wurtzite-derived beta-CuGaO2, (100) surface plane, slab: large / the study of adsorption in HSE06 (starting from r²SCAN's structures) / ΔE_ads(CO) at the HSE06 level -1.00 eV